Computed values

## Nb5Pt (Cmmm)
DFT (r2SCAN) results
K$_0$: 199 GPa